Relaxed structures from a DFT study of W on Si's site near the interface of SiO2 on Si(001) (model 3)

They can include metastable forms and reference structures, such as a clean host or a free molecule. Learned potentials proposed many of the starting structures, and made any amorphous part.

A periodic cell (H6O69Si132W, charge +3, net moment 1 μB), relaxed in r2SCAN:
208
Lattice="10.8886 0 0 0 10.8886 0 0.5359 0.1607 30.0152" pbc="T T T"
O 8.215 2.61 0.144
O 2.938 7.994 0.058
Si 4.179 8.947 0.51
Si 7.118 1.437 0.595
Si 4.396 4.17 0.643
Si 1.685 7.027 0.57
Si 1.149 1.39 0.701
Si 9.149 9.06 0.706
Si 9.305 3.706 0.751
Si 7.467 7.317 0.775
O 3.622 10.424 0.862
Si 2.794 5.383 1.899
Si 8.297 5.457 1.949
Si 0.119 8.191 1.921
Si 2.691 0.252 2.032
Si 5.633 2.716 2.004
Si 8.219 10.788 2.023
Si 5.622 8.028 2.062
Si 10.797 2.648 2.174
Si 1.424 4.061 3.317
Si 4.178 6.685 3.338
Si 9.717 6.763 3.321
Si 1.447 9.566 3.31
Si 4.187 1.442 3.381
Si 6.951 4.105 3.364
Si 6.809 9.541 3.408
Si 9.539 1.227 3.47
Si 2.834 8.154 4.648
Si 2.804 2.759 4.739
Si 0.136 5.428 4.739
Si 8.277 8.137 4.672
Si 5.498 0.031 4.764
Si 8.25 2.7 4.762
Si 5.541 5.394 4.751
Si 0.099 10.823 4.777
Si 1.454 1.349 6.073
Si 6.881 1.368 6.117
Si 4.176 4.079 6.116
Si 9.652 4.055 6.078
Si 1.497 6.808 6.061
Si 6.918 6.793 6.059
Si 4.155 9.509 6.064
Si 9.612 9.472 6.097
Si 8.282 5.419 7.433
Si 5.549 8.163 7.433
Si 2.809 10.869 7.446
Si 5.538 2.715 7.487
Si 11.002 2.698 7.468
Si 2.843 5.459 7.474
Si 11.006 8.13 7.451
Si 8.27 10.872 7.457
Si 9.627 1.348 8.824
Si 4.163 1.355 8.794
Si 1.48 4.069 8.801
Si 6.92 4.085 8.811
Si 4.205 6.821 8.826
Si 9.643 6.77 8.79
Si 1.45 9.516 8.804
Si 6.89 9.531 8.804
Si 8.272 8.137 10.136
Si 2.852 2.718 10.191
Si 8.274 2.719 10.209
Si 5.582 5.447 10.193
Si 11.011 5.408 10.173
Si 2.829 8.179 10.194
Si 5.53 10.909 10.173
Si 10.998 10.867 10.196
Si 1.487 1.356 11.524
Si 6.85 1.403 11.546
Si 4.223 4.09 11.543
Si 1.479 6.77 11.514
Si 6.942 6.811 11.544
Si 9.598 9.494 11.499
Si 4.166 9.585 11.537
Si 9.65 4.087 11.554
Si 10.943 8.08 12.845
Si 5.568 8.217 12.847
Si 8.194 10.844 12.828
Si 11.045 2.704 12.899
Si 2.888 5.454 12.908
Si 5.552 2.777 13.007
Si 8.31 5.449 12.953
Si 2.833 10.925 12.97
Si 9.555 1.334 14.085
Si 1.404 9.443 14.131
Si 1.537 4.079 14.243
Si 4.25 6.897 14.22
Si 6.867 9.538 14.275
Si 4.183 1.421 14.384
Si 6.949 4.167 14.368
Si 9.652 6.794 14.351
Si 10.868 10.765 15.404
Si 2.794 8.189 15.544
Si 8.367 2.687 15.582
Si 11.086 5.394 15.641
Si 5.755 5.781 15.673
Si 8.264 8.212 15.657
Si 5.561 10.915 15.699
Si 3.054 3 15.763
O 1.062 0.924 16.045
Si 10.112 3.641 16.835
Si 4.21 4.654 16.906
Si 1.777 6.584 16.93
Si 3.981 9.647 16.903
Si 7.241 1.158 16.963
Si 9.398 9.777 16.953
Si 0.848 2.001 17.246
O 2.356 2.614 17.241
Si 6.916 7.148 17.257
O 3.001 5.627 17.447
O 8.326 10.915 17.453
H 3.069 10.571 17.634
O 4.999 4.013 18.167
H 9.734 4.003 18.212
O 1.078 7.251 18.231
O 6.718 1.995 18.253
O 9.988 9.018 18.271
Si 5.381 8.556 18.39
O 0.392 1.16 18.539
Si 6.305 3.419 18.907
O 7.555 4.461 18.851
O 9.565 6.447 18.918
Si 10.614 7.693 18.99
Si 7.997 6.017 19.113
O 5.992 9.846 19.213
O 4.789 7.523 19.518
Si 10.982 1.202 20.13
O 9.378 1.128 20.408
O 5.872 3.166 20.422
O 11.021 8.115 20.491
O 0.711 2.58 20.673
O 7.73 6.297 20.693
Si 5.686 10.414 20.714
O 4.718 0.811 20.76
O 0.755 10.748 20.765
O 3.293 2.956 21.042
Si 4.589 7.678 21.13
Si 4.758 2.35 21.264
O 7.091 10.87 21.337
O 1.643 4.952 21.438
Si 10.975 9.431 21.441
O 3.069 7.258 21.472
O 4.948 9.213 21.522
Si 8.642 0.272 21.581
Si 1.813 3.329 21.583
O 9.408 9.743 21.73
O 5.554 6.701 21.968
Si 7.035 6.1 22.149
Si 2.406 6.061 22.333
O 6.998 4.556 22.644
O 5.258 2.507 22.8
O 0.854 9.142 22.823
O 8.79 1.118 22.944
O 1.549 2.813 23.091
O 3.577 5.275 23.135
O 7.78 6.954 23.305
O 1.463 6.676 23.481
Si 6.238 3.504 23.622
H 2.002 3.259 23.812
Si 0.744 8.025 23.98
O 10.11 7.637 24.247
Si 8.177 1.262 24.414
O 7.261 2.59 24.484
Si 8.652 7.155 24.641
O 5.382 4.347 24.712
Si 4.006 5.181 24.678
O 7.293 10.806 24.755
O 4.232 6.644 25.35
O 1.389 8.58 25.341
O 2.784 4.337 25.361
O 9.407 1.415 25.453
O 8.699 5.766 25.489
O 8.046 8.34 25.584
Si 7.072 9.591 25.789
H 2.809 10.627 25.846
O 5.57 8.98 25.861
O 0.829 2.672 26.137
Si 2.181 9.444 26.444
Si 4.665 7.747 26.455
Si 10.215 2.215 26.588
Si 2.097 3.557 26.588
O 9.384 3.569 26.95
Si 8.998 5.15 26.951
O 3.347 8.468 27.067
O 3.249 2.585 27.228
O 7.419 10.36 27.252
O 5.261 4.344 27.429
O 10.251 5.979 27.604
O 5.526 6.968 27.607
O 1.157 9.938 27.609
O 1.692 4.653 27.696
O 10.377 1.169 27.833
O 5.662 1.759 27.927
O 7.666 5.344 27.861
Si 4.573 3.016 28.015
Si 6.096 5.552 28.143
Si 0.576 5.449 28.54
W 6.431 0.247 28.587
Si 11.035 10.759 28.559
O 9.902 9.738 29.158
O 1.363 6.642 29.304
O 5.798 9.588 29.327
H 7.646 7.289 29.369
O 4.29 3.263 29.58
O 10.8 4.406 29.576
H 2.234 2.468 29.711
O 5.81 5.4 29.751
O 0.911 0.355 29.905

A periodic cell (H6O69Si132W, charge +1, net moment 1 μB), relaxed in r2SCAN:
208
Lattice="10.8886 0 0 0 10.8886 0 0.5359 0.1607 30.0152" pbc="T T T"
O 8.202 2.647 0.144
O 2.866 8.02 0.066
Si 4.121 8.991 0.446
Si 7.099 1.432 0.504
Si 1.642 7.043 0.602
Si 1.147 1.423 0.74
Si 4.385 4.152 0.675
Si 9.147 9.09 0.726
Si 9.287 3.731 0.762
Si 7.461 7.353 0.765
O 3.585 10.434 0.927
Si 2.779 5.396 1.903
Si 8.28 5.488 1.948
Si 5.637 2.699 2.009
Si 5.592 8.084 1.997
Si 0.096 8.211 1.958
Si 8.194 10.827 2.012
Si 2.669 0.279 2.082
Si 10.769 2.674 2.19
Si 1.406 4.084 3.332
Si 4.17 6.73 3.312
Si 9.685 6.785 3.345
Si 1.418 9.594 3.343
Si 4.178 1.467 3.409
Si 6.932 4.12 3.36
Si 6.784 9.567 3.388
Si 9.509 1.25 3.48
Si 2.821 8.177 4.647
Si 2.784 2.787 4.748
Si 5.514 5.426 4.731
Si 0.115 5.452 4.747
Si 8.241 8.167 4.668
Si 5.486 0.047 4.768
Si 8.232 2.73 4.767
Si 10.954 10.852 4.792
Si 1.436 1.37 6.085
Si 6.866 1.389 6.122
Si 4.161 4.11 6.118
Si 9.638 4.074 6.093
Si 1.483 6.83 6.065
Si 6.897 6.809 6.059
Si 4.142 9.525 6.073
Si 9.582 9.492 6.104
Si 8.263 5.443 7.428
Si 5.53 8.179 7.431
Si 10.982 8.153 7.441
Si 2.792 10.888 7.441
Si 5.516 2.743 7.475
Si 10.985 2.72 7.471
Si 2.823 5.487 7.473
Si 8.248 10.899 7.458
Si 4.155 1.369 8.793
Si 9.618 1.36 8.832
Si 1.473 4.084 8.808
Si 6.91 4.097 8.812
Si 4.195 6.833 8.834
Si 9.636 6.784 8.792
Si 1.439 9.527 8.804
Si 6.88 9.542 8.807
Si 8.262 8.153 10.125
Si 2.84 2.733 10.18
Si 8.261 2.736 10.195
Si 10.997 5.427 10.163
Si 5.57 5.46 10.183
Si 2.815 8.197 10.185
Si 5.514 10.927 10.158
Si 10.988 10.881 10.187
Si 1.491 1.356 11.525
Si 6.854 1.397 11.541
Si 4.224 4.09 11.541
Si 9.653 4.087 11.55
Si 1.481 6.774 11.515
Si 6.943 6.814 11.539
Si 9.602 9.493 11.497
Si 4.167 9.589 11.533
Si 10.945 8.087 12.835
Si 5.565 8.224 12.823
Si 8.197 10.849 12.812
Si 11.038 2.712 12.874
Si 2.89 5.457 12.895
Si 8.307 5.455 12.93
Si 5.553 2.777 12.988
Si 2.832 10.93 12.958
Si 9.583 1.312 14.079
Si 1.418 9.432 14.131
Si 1.55 4.061 14.23
Si 4.27 6.889 14.208
Si 9.659 6.786 14.337
Si 6.878 9.528 14.258
Si 4.197 1.412 14.377
Si 6.962 4.156 14.353
Si 10.882 10.754 15.396
Si 2.81 8.178 15.523
Si 8.375 2.677 15.552
Si 11.096 5.387 15.611
Si 8.271 8.205 15.637
Si 3.059 2.989 15.744
Si 5.764 5.765 15.654
Si 5.575 10.907 15.679
O 1.077 0.888 16.084
Si 10.121 3.63 16.804
Si 7.259 1.146 16.937
Si 4.222 4.636 16.874
Si 1.794 6.567 16.897
Si 3.998 9.635 16.889
Si 9.408 9.762 16.921
Si 0.855 2.002 17.241
O 2.363 2.612 17.235
Si 6.925 7.137 17.237
O 3.014 5.611 17.431
O 8.346 10.908 17.444
H 3.092 10.56 17.625
O 5.005 3.997 18.149
O 6.733 1.979 18.238
H 9.737 3.997 18.18
O 1.091 7.231 18.205
O 9.993 9.001 18.251
Si 5.398 8.544 18.363
O 0.406 1.205 18.571
O 7.562 4.445 18.848
Si 6.311 3.403 18.881
O 9.578 6.427 18.907
Si 10.626 7.675 18.955
Si 8.004 6.005 19.087
O 6.016 9.822 19.215
O 4.799 7.514 19.502
Si 10.985 1.199 20.151
O 9.381 1.121 20.439
O 5.877 3.147 20.401
O 11.041 8.091 20.461
O 7.752 6.277 20.68
Si 5.695 10.394 20.704
O 4.724 0.791 20.754
O 0.708 2.556 20.756
O 0.75 10.729 20.765
O 3.302 2.937 21.045
Si 4.604 7.661 21.109
Si 4.772 2.333 21.25
Si 10.972 9.398 21.414
O 7.089 10.861 21.352
O 1.657 4.928 21.495
O 3.09 7.228 21.464
O 4.953 9.195 21.517
Si 8.646 0.236 21.589
Si 1.837 3.305 21.627
O 9.399 9.696 21.69
O 5.572 6.684 21.946
Si 7.05 6.08 22.129
Si 2.446 6.045 22.357
O 7.009 4.536 22.63
O 5.276 2.489 22.787
O 0.837 9.11 22.807
O 8.816 1.029 22.981
O 1.623 2.786 23.142
O 3.624 5.26 23.147
O 7.782 6.93 23.299
O 1.539 6.686 23.52
Si 6.259 3.481 23.613
H 2.066 3.254 23.856
Si 0.75 8.008 23.979
O 10.131 7.544 24.209
Si 8.202 1.232 24.445
O 7.291 2.565 24.458
Si 8.662 7.116 24.632
O 5.412 4.314 24.717
Si 4.052 5.178 24.696
O 7.321 10.799 24.853
O 4.311 6.645 25.338
O 1.338 8.612 25.344
O 2.817 4.363 25.385
O 9.442 1.427 25.463
O 8.684 5.731 25.486
O 8.104 8.319 25.572
H 2.827 10.609 25.824
O 5.638 8.963 25.942
Si 7.148 9.566 25.884
O 0.822 2.739 26.139
Si 2.184 9.442 26.438
Si 4.694 7.738 26.482
Si 10.231 2.233 26.608
Si 2.096 3.607 26.615
O 9.365 3.562 26.972
Si 8.979 5.142 26.964
O 3.336 8.435 27.023
O 3.201 2.612 27.272
O 7.562 10.252 27.352
O 5.265 4.294 27.455
O 10.224 5.988 27.604
O 5.494 6.926 27.646
O 1.188 9.955 27.614
O 1.682 4.726 27.694
O 10.419 1.183 27.84
O 5.541 1.667 27.91
O 7.649 5.34 27.866
Si 4.56 2.968 28.051
Si 6.079 5.512 28.173
W 6.494 0.234 28.601
Si 0.548 5.479 28.557
Si 11.072 10.773 28.58
O 5.494 9.637 29.116
O 9.946 9.753 29.175
O 1.3 6.68 29.331
H 7.657 7.315 29.353
O 4.273 3.257 29.608
O 10.787 4.411 29.571
H 2.219 2.519 29.76
O 5.814 5.372 29.779
O 0.956 0.378 29.909

A periodic cell (H6O69Si132W, charge +2, net moment 2 μB), relaxed in r2SCAN:
208
Lattice="10.8886 0 0 0 10.8886 0 0.5359 0.1607 30.0152" pbc="T T T"
O 8.207 2.616 0.145
O 2.93 7.999 0.064
Si 4.169 8.951 0.523
Si 7.112 1.442 0.607
Si 1.678 7.03 0.585
Si 1.146 1.395 0.712
Si 4.388 4.172 0.658
Si 9.143 9.064 0.718
Si 9.297 3.711 0.76
Si 7.458 7.325 0.786
O 3.615 10.432 0.862
Si 2.786 5.386 1.903
Si 0.113 8.194 1.926
Si 2.686 0.258 2.04
Si 5.625 2.72 2.011
Si 8.29 5.463 1.953
Si 8.211 10.791 2.027
Si 5.612 8.034 2.074
Si 10.786 2.65 2.179
Si 1.416 4.063 3.326
Si 4.168 6.689 3.348
Si 9.709 6.768 3.331
Si 1.441 9.57 3.317
Si 4.181 1.445 3.391
Si 6.947 4.109 3.373
Si 6.802 9.547 3.419
Si 9.531 1.23 3.48
Si 2.795 2.764 4.742
Si 0.127 5.432 4.742
Si 8.269 8.143 4.674
Si 2.825 8.158 4.651
Si 5.491 0.036 4.77
Si 8.244 2.705 4.765
Si 5.532 5.397 4.753
Si 0.091 10.828 4.779
Si 1.448 1.351 6.081
Si 6.876 1.373 6.123
Si 4.17 4.081 6.123
Si 9.647 4.057 6.086
Si 1.489 6.811 6.068
Si 6.912 6.795 6.064
Si 4.148 9.511 6.071
Si 9.606 9.475 6.103
Si 8.275 5.424 7.432
Si 10.995 8.134 7.449
Si 5.543 8.166 7.432
Si 2.801 10.872 7.445
Si 5.529 2.721 7.485
Si 10.996 2.703 7.468
Si 2.835 5.465 7.473
Si 8.263 10.879 7.455
Si 9.625 1.348 8.828
Si 4.161 1.354 8.796
Si 1.478 4.07 8.805
Si 6.917 4.085 8.814
Si 4.203 6.82 8.83
Si 9.641 6.769 8.794
Si 1.446 9.515 8.807
Si 6.889 9.531 8.805
Si 8.268 8.139 10.131
Si 2.848 2.72 10.186
Si 8.27 2.722 10.202
Si 5.578 5.449 10.189
Si 11.006 5.411 10.168
Si 2.825 8.182 10.189
Si 5.525 10.912 10.165
Si 10.995 10.869 10.191
Si 1.491 1.35 11.525
Si 6.854 1.394 11.543
Si 4.226 4.084 11.542
Si 1.483 6.766 11.514
Si 6.944 6.808 11.543
Si 9.601 9.488 11.498
Si 4.17 9.581 11.535
Si 9.654 4.081 11.553
Si 10.947 8.079 12.839
Si 5.567 8.217 12.837
Si 8.196 10.841 12.819
Si 11.043 2.704 12.887
Si 8.311 5.448 12.942
Si 2.891 5.451 12.902
Si 5.555 2.772 12.998
Si 2.835 10.923 12.964
Si 9.571 1.317 14.08
Si 1.415 9.432 14.13
Si 1.547 4.064 14.237
Si 4.262 6.888 14.215
Si 9.658 6.787 14.344
Si 6.874 9.529 14.267
Si 4.193 1.412 14.381
Si 6.958 4.158 14.361
Si 10.878 10.756 15.397
Si 2.803 8.178 15.535
Si 8.373 2.678 15.566
Si 11.094 5.389 15.625
Si 8.271 8.208 15.647
Si 5.762 5.77 15.665
Si 5.57 10.908 15.691
Si 3.06 2.992 15.753
O 1.073 0.908 16.054
Si 10.117 3.634 16.816
Si 4.219 4.642 16.889
Si 1.788 6.571 16.916
Si 3.99 9.637 16.898
Si 9.408 9.769 16.934
Si 7.254 1.15 16.951
Si 0.853 2.001 17.234
O 2.362 2.61 17.237
Si 6.922 7.144 17.246
O 3.01 5.615 17.442
O 8.34 10.91 17.45
H 3.079 10.563 17.628
O 6.732 1.986 18.248
O 5.005 4.002 18.157
H 9.738 3.997 18.194
O 1.087 7.235 18.223
O 9.995 9.008 18.259
Si 5.391 8.55 18.38
O 0.398 1.177 18.543
Si 6.313 3.411 18.893
O 7.563 4.455 18.851
O 9.572 6.438 18.922
Si 10.622 7.684 18.973
Si 7.998 6.014 19.098
O 6.004 9.838 19.214
O 4.803 7.521 19.522
Si 10.982 1.209 20.127
O 9.378 1.137 20.412
O 5.879 3.16 20.412
O 11.031 8.111 20.477
O 0.708 2.581 20.692
O 7.728 6.295 20.684
Si 5.688 10.415 20.705
O 4.714 0.81 20.751
O 0.749 10.751 20.762
O 3.296 2.959 21.033
Si 4.599 7.682 21.129
Si 4.761 2.35 21.249
O 7.086 10.885 21.34
O 1.649 4.954 21.442
Si 10.968 9.427 21.421
O 3.079 7.261 21.475
O 4.951 9.219 21.523
Si 8.641 0.27 21.574
Si 1.821 3.33 21.585
O 9.398 9.733 21.701
O 5.564 6.713 21.981
Si 7.044 6.103 22.141
Si 2.411 6.066 22.334
O 6.998 4.56 22.641
O 5.256 2.51 22.789
O 0.835 9.143 22.813
O 8.803 1.093 22.951
O 1.571 2.818 23.098
O 3.578 5.28 23.142
O 7.804 6.951 23.297
O 1.461 6.684 23.476
Si 6.238 3.504 23.613
H 2.022 3.272 23.816
Si 0.746 8.034 23.977
O 10.118 7.642 24.278
Si 8.178 1.257 24.414
O 7.264 2.587 24.467
Si 8.654 7.157 24.647
O 5.382 4.34 24.71
Si 4.009 5.18 24.684
O 7.288 10.808 24.764
O 1.413 8.602 25.321
O 2.785 4.338 25.365
O 4.236 6.641 25.357
O 9.405 1.42 25.455
O 8.694 5.768 25.495
O 8.035 8.341 25.582
Si 7.065 9.595 25.802
O 5.563 8.981 25.869
H 2.826 10.636 25.876
O 0.826 2.677 26.14
Si 4.663 7.745 26.465
Si 2.184 9.449 26.451
Si 10.213 2.217 26.593
Si 2.095 3.561 26.596
O 9.38 3.571 26.949
Si 8.995 5.152 26.959
O 3.341 8.461 27.072
O 3.246 2.59 27.234
O 7.411 10.361 27.261
O 5.257 4.346 27.433
O 10.249 5.981 27.607
O 5.525 6.968 27.614
O 1.143 9.933 27.603
O 1.686 4.661 27.696
O 10.376 1.169 27.833
O 5.656 1.761 27.931
O 7.662 5.344 27.865
Si 4.571 3.018 28.025
Si 6.093 5.551 28.156
W 6.423 0.249 28.603
Si 0.571 5.452 28.55
Si 11.033 10.759 28.566
O 9.899 9.745 29.165
O 1.358 6.644 29.31
O 5.791 9.588 29.337
H 7.634 7.3 29.379
O 4.283 3.268 29.585
O 10.791 4.404 29.575
H 2.228 2.478 29.724
O 5.805 5.398 29.759
O 0.924 0.359 29.897

A periodic cell (H6O69Si132W, charge +1, net moment 1 μB), relaxed in HSE06:
208
Lattice="10.8886 0 0 0 10.8886 0 0.5359 0.1607 30.0152" pbc="T T T"
O 2.756 8.156 0.24
O 8.385 2.818 0.349
Si 1.278 1.274 0.747
Si 4.378 4.218 0.704
Si 1.581 7.086 0.675
Si 7.461 7.401 0.812
Si 9.135 9.133 0.773
Si 3.849 9.254 0.752
Si 7.326 1.694 0.86
Si 9.523 3.865 0.91
Si 2.794 5.457 1.935
Si 2.808 0.047 2.031
Si 8.351 5.569 2.031
Si 0.057 8.236 2.027
Si 5.585 8.217 1.994
Si 5.656 2.827 2.081
Si 8.295 10.875 2.123
Si 0.089 2.641 2.223
Si 4.209 6.798 3.324
Si 4.233 1.408 3.36
Si 1.505 4.101 3.394
Si 6.993 4.197 3.429
Si 1.441 9.579 3.401
Si 6.835 9.6 3.443
Si 9.635 1.301 3.543
Si 9.709 6.832 3.452
Si 2.871 2.753 4.742
Si 2.846 8.182 4.69
Si 8.269 8.204 4.737
Si 5.53 0.068 4.8
Si 8.292 2.763 4.786
Si 0.164 5.455 4.783
Si 5.559 5.492 4.756
Si 0.134 10.873 4.851
Si 1.503 1.393 6.123
Si 6.919 1.415 6.138
Si 4.22 4.113 6.113
Si 9.678 4.096 6.13
Si 1.521 6.831 6.107
Si 6.924 6.848 6.115
Si 4.173 9.546 6.099
Si 9.626 9.522 6.148
Si 0.137 2.734 7.489
Si 5.568 2.765 7.483
Si 2.865 5.472 7.476
Si 8.294 5.462 7.451
Si 5.553 8.206 7.464
Si 11.015 8.163 7.462
Si 2.834 10.903 7.471
Si 8.282 10.921 7.481
Si 4.2 1.39 8.804
Si 1.506 4.095 8.826
Si 6.946 4.11 8.832
Si 4.219 6.835 8.844
Si 9.665 6.8 8.812
Si 1.469 9.537 8.821
Si 6.908 9.566 8.828
Si 9.652 1.377 8.85
Si 8.284 8.165 10.13
Si 5.543 0.055 10.169
Si 2.869 2.739 10.182
Si 8.287 2.744 10.206
Si 11.022 5.436 10.167
Si 5.593 5.466 10.186
Si 2.834 8.195 10.188
Si 11.012 10.887 10.19
Si 1.514 1.361 11.523
Si 4.244 4.097 11.542
Si 1.497 6.78 11.524
Si 6.96 6.822 11.537
Si 9.622 9.503 11.499
Si 4.184 9.597 11.527
Si 6.875 1.407 11.554
Si 9.674 4.097 11.551
Si 10.957 8.094 12.83
Si 5.572 8.224 12.808
Si 8.213 10.847 12.81
Si 11.053 2.713 12.858
Si 2.903 5.456 12.89
Si 8.317 5.457 12.917
Si 2.845 10.929 12.948
Si 5.558 2.778 12.986
Si 9.598 1.317 14.067
Si 1.43 9.44 14.127
Si 1.558 4.054 14.216
Si 4.275 6.895 14.197
Si 6.881 9.522 14.241
Si 6.965 4.161 14.336
Si 9.66 6.792 14.319
Si 4.197 1.41 14.374
Si 10.876 10.748 15.381
Si 8.372 2.677 15.521
Si 2.817 8.178 15.515
Si 11.1 5.389 15.568
Si 5.753 5.753 15.634
Si 8.25 8.183 15.62
Si 3.032 2.969 15.745
Si 5.577 10.896 15.655
O 1.053 0.855 16.124
Si 10.111 3.645 16.757
Si 4.204 4.623 16.847
Si 7.258 1.139 16.9
Si 1.787 6.558 16.867
Si 4.013 9.628 16.884
Si 9.386 9.744 16.881
Si 0.814 2.006 17.235
O 2.327 2.602 17.233
Si 6.909 7.113 17.226
O 3.006 5.605 17.404
O 8.339 10.899 17.408
H 3.112 10.558 17.616
O 4.998 3.992 18.119
H 9.72 4.032 18.124
O 6.716 1.966 18.197
O 1.06 7.199 18.172
O 9.975 8.975 18.204
Si 5.398 8.527 18.366
O 11.182 1.255 18.569
O 7.545 4.41 18.843
Si 6.288 3.377 18.852
O 9.548 6.415 18.91
Si 10.601 7.656 18.916
Si 7.98 5.972 19.069
O 6.016 9.792 19.236
O 4.797 7.499 19.507
Si 10.901 1.223 20.15
O 5.823 3.101 20.361
O 11.026 8.094 20.414
O 9.314 1.153 20.521
O 4.665 0.756 20.724
O 0.638 2.573 20.745
O 7.709 6.226 20.663
Si 5.656 10.374 20.707
O 0.676 10.743 20.727
O 3.238 2.918 20.993
Si 4.59 7.642 21.107
Si 4.703 2.303 21.198
O 3.074 7.204 21.447
Si 10.918 9.398 21.356
O 7.026 10.866 21.392
O 1.6 4.92 21.478
O 4.918 9.177 21.523
Si 8.59 0.204 21.622
Si 1.787 3.298 21.6
O 9.338 9.662 21.618
O 5.559 6.681 21.964
Si 7.02 6.026 22.109
Si 2.391 6.04 22.328
O 6.935 4.483 22.607
O 5.181 2.46 22.742
O 0.771 9.123 22.756
O 8.772 0.869 23.083
O 1.585 2.755 23.105
O 3.551 5.229 23.116
O 7.808 6.819 23.28
O 1.482 6.706 23.477
Si 6.171 3.43 23.573
H 2.031 3.193 23.833
Si 0.707 8.037 23.937
O 10.094 7.592 24.234
O 7.187 2.492 24.412
Si 8.105 1.174 24.5
Si 8.65 7.067 24.62
O 5.331 4.261 24.686
Si 3.952 5.087 24.658
O 7.214 10.771 24.99
O 2.732 4.228 25.31
O 1.314 8.674 25.277
O 4.121 6.529 25.358
O 8.748 5.716 25.516
O 7.981 8.241 25.524
O 9.289 1.444 25.563
O 5.458 8.826 25.731
Si 6.958 9.421 25.828
H 2.792 10.646 25.868
O 0.691 2.76 26.155
Si 4.535 7.664 26.423
Si 2.115 9.467 26.423
Si 1.949 3.66 26.595
Si 10.125 2.247 26.675
Si 8.923 5.168 27.027
O 3.236 8.425 27.005
O 9.301 3.588 27.081
O 2.99 2.727 27.41
O 7.128 9.892 27.43
O 5.162 4.285 27.468
O 1.544 4.908 27.52
O 5.378 6.931 27.604
O 1.098 9.962 27.585
O 5.232 1.609 27.825
O 7.531 5.378 27.809
O 10.085 6.038 27.774
O 10.364 1.19 27.886
Si 4.409 3.003 28.091
Si 5.975 5.529 28.15
W 6.2 0.19 28.473
Si 0.53 5.581 28.577
Si 11.022 10.77 28.598
O 9.898 9.76 29.204
O 1.329 6.766 29.326
O 4.927 10.077 29.295
O 7.413 1.175 29.386
H 7.714 7.304 29.397
H 2.363 2.328 29.75
O 4.298 3.263 29.671
O 10.972 4.476 29.655
O 5.756 5.424 29.756
O 0.929 0.336 29.925
